Crystal  Symmetry  Case  Functional  Remark  Result
clean m-HfO2(-111)  -  surface O atom (bonded to 2 Hf, and to Co of the adsorbate; level with the adsorbate-free surface's top heavy atom) beside the adsorbed product of the step CCTBA → CO* + C11H10Co2O5* (CCTBA dissociates at its Co-C bond), coverage 0.76 per nm²  r2SCAN on r2SCAN+rVV10 geometries  the product may have lower forms  Bader charge of O (ground state) -1.23 e; Bader charge of O (with the core hole, counting its charge) -0.77 e
bare Ru(0001) slab  -  O atom (in CO; bonded to C) of the adsorbed product of the step W(CO)6 → W(CO)5* + CO*, coverage 0.99 per nm²  r2SCAN on r2SCAN+rVV10 geometries  the product may have lower forms  Bader charge of O (ground state) -1.14 e; Bader charge of O (with the core hole, counting its charge) -0.72 e; adsorbate's gain of Bader electrons with the core hole (which overstates the charge transfer) 1.01
α-cristobalite SiO2(101) with 4.9 single silanols per nm²  -  surface O atom (bonded to 2 Si, and to Mg of the adsorbate; 1.7 Å below the adsorbate-free surface's top heavy atom) beside the adsorbed product of the step O-Mg(C5H5)* + O3 → O-Mg(C5H5O3)* (earlier: MgCp2 binds at O-H and loses Cp as CpH), coverage 0.61 per nm²  r2SCAN on r2SCAN+rVV10 geometries  the product may have lower forms  Bader charge of O (ground state) -1.65 e; Bader charge of O (with the core hole, counting its charge) -0.94 e
bare 4H-polytype SiC(11-20)  -  O atom (in C2H5O; bonded to C, and to Si of the surface) of reacted EtOH (split into C2H5O (on Si) and H (on C)), coverage 0.93 per nm²  r2SCAN on r2SCAN+rVV10 geometries  other products may be lower  Bader charge of O (ground state) -1.40 e; Bader charge of O (with the core hole, counting its charge) -0.81 e; adsorbate's gain of Bader electrons with the core hole (which overstates the charge transfer) 0.20
TiN(001)/m-ZrO2(010)/TiN(001) (+5.5 O/nm²)  -  O atom (bonded to 1 Mg at 1.99 Å and 2 Zr at 2.00 to 2.05 Å; bonded to the added Mg; 4.2 Å into the monoclinic ZrO2(010) from the electrode's outer plane) at Mg on Zr's site (3.2 Å into the monoclinic ZrO2(010) from the electrode's outer plane) in a stack  r2SCAN  one small model of the interface; includes a wider rearrangement of the stack  Bader charge of O (ground state) -1.34 e; gain of electrons on the atom with a core hole (in the bands within about 1 eV of the Fermi level) 0.00
amorphous SiO2 capacitor with W(110) electrodes and 1.8 excess O atoms per nm²  -  O atom (bonded to 2 Si at 1.63 Å and 1 La at 2.71 Å; bonded to the added La; 4.5 Å into the amorphous SiO2 from the electrode's outer plane) at La on Si's site (3.0 Å into the amorphous SiO2 from the electrode's outer plane) in a stack  r2SCAN  one small model of the interface; the stack has a lower, rebuilt form; includes a wider rearrangement of the stack; atoms move off their sites  Bader charge of O (ground state) -1.69 e; gain of electrons on the atom with a core hole (in the bands within about 1 eV of the Fermi level) 0.00
α-Al2O3  R-3c, No. 167  carbon-for-aluminum substitution neighboring a lanthanum-for-aluminum substitution (C_Al–La_Al), charge +1  r2SCAN  -  Bader charge of O (one atom 4.2 Å from the defect's centre) -1.67 e; Bader charge of Al (one atom 4.3 Å from the defect's centre) 2.50 e; Bader charge of Al (one atom 4.4 Å from the defect's centre) 2.51 e
bare Pd(111) slab  -  O atom (in OH; bonded to H, and to Pd of the surface; accepting an H bond from O) of reacted H2O2 (split into 2 × OH (on Pd)), coverage 0.95 per nm²  r2SCAN on r2SCAN+rVV10 geometries  other products may be lower  Bader charge of O (ground state) -1.06 e; Bader charge of O (with the core hole, counting its charge) -0.82 e; adsorbate's gain of Bader electrons with the core hole (which overstates the charge transfer) 0.55
hydroxylated monoclinic ZrO2(-111), with 4.5 bridging OH per nm²  -  surface O atom (bonded to 3 Zr, and to Zr of the adsorbate; 0.8 Å below the adsorbate-free surface's top heavy atom) beside the adsorbed product of the step O-Zr(C5H5)(NMe2)2* + O3 → O-Zr(C5H5)(NMe2)(NMeCH2-OOOH)* (earlier: ZrCp(NMe2)3 binds at O-H and loses NMe2 as HNMe2), coverage 0.75 per nm²  r2SCAN on r2SCAN+rVV10 geometries  the product may have lower forms  Bader charge of O (ground state) -1.36 e; Bader charge of O (with the core hole, counting its charge) -0.84 e
hexagonal La2O3  P-3m1, No. 164  bismuth-for-lanthanum substitution (Bi_La), charge -2, atom: O with 1 Bi at 2.48 Å and 5 La at 2.54 to 2.77 Å, 2.5 Å from the defect  r2SCAN  metastable, as the same atoms form a lower defect  Bader charge of O (ground state) -1.39 e; change in the Bader charge of O (from the perfect crystal) 0.05 e
Ir(111) surface with a 1/4 ML (2×2) oxygen overlayer in fcc hollow sites  -  surface O atom (bonded to 3 Ir, and to Al of the adsorbate; 0.1 Å above the adsorbate-free surface's top heavy atom) beside intact adsorbed AlMeCl2, coverage 0.98 per nm²  r2SCAN on r2SCAN+rVV10 geometries  at best metastable, as a reacted form is lower  Bader charge of O (ground state) -1.15 e; Bader charge of O (with the core hole, counting its charge) -0.81 e
β-Ga2O3  C2/m  Hf on Ga's site next to In on Ga's site, charge +1, on the Ga site with 6 O at 1.94 to 2.07 Å  r2SCAN  -  Bader charge of O (mean over 2 atoms 1.4 Å from the defect's centre) -1.33 e; Bader charge of O (mean over 2 atoms 2.5 Å from the defect's centre) -1.29 e; Bader charge of O (mean over 2 atoms 2.6 Å from the defect's centre) -1.31 e; Bader charge of Ga (one atom 2.7 Å from the defect's centre) 2.00 e; Bader charge of Ga (one atom 2.8 Å from the defect's centre) 2.00 e; Bader charge of O (mean over 2 atoms 3.3 Å from the defect's centre) -1.31 e
β-Si3N4(10-10) (4.5 NH2/nm², 4.5 NH/nm²)  -  O atom (bonded to Si of the surface; accepting 2 H bonds from N) of reacted O2 (split into O (on Si) and H2NO (with NH2 from the slab, with no bond to the surface)), coverage 0.76 per nm²  r2SCAN on r2SCAN+rVV10 geometries  other products may be lower  Bader charge of O (ground state) -1.19 e
monoclinic HfO2(010) between Mo(110) electrodes with 5.6 more O per nm²  -  O atom (bonded to 4 Hf at 2.12 to 2.21 Å; 2.6 Å from the defect's centre; 4.2 Å into the monoclinic HfO2(010) from the electrode's outer plane) at N on O's site (4.5 Å into the monoclinic HfO2(010) from the electrode's outer plane) in a stack  r2SCAN  one small model of the interface  Bader charge of O (ground state) -1.38 e; gain of electrons on the atom with a core hole (in the bands within about 1 eV of the Fermi level) 0.00
surface-hydroxylated bixbyite-structured In2O3(111) bearing 3.4 bridge-bonded OH per nm²  -  surface O atom (bonded to 3 In, and to In of the adsorbate; 0.4 Å below the adsorbate-free surface's top heavy atom) beside the adsorbed product of the step O-InMe2* + H2O → O-InMe(OH)* + CH4 (earlier: InMe3 binds at O-H and loses Me as CH4), coverage 0.56 per nm²  r2SCAN on r2SCAN+rVV10 geometries  the product may have lower forms  Bader charge of O (ground state) -1.28 e; Bader charge of O (with the core hole, counting its charge) -0.81 e
wurtzite BeO  -  boron-for-beryllium substitution neighboring the beryllium vacancy (B_Be–V_Be), charge -1, atom: O with 3 Be at 1.53 to 1.55 Å, 1.8 Å from the defect  r2SCAN  -  Bader charge of O (ground state) -1.68 e; change in the Bader charge of O (from the perfect crystal) 0.04 e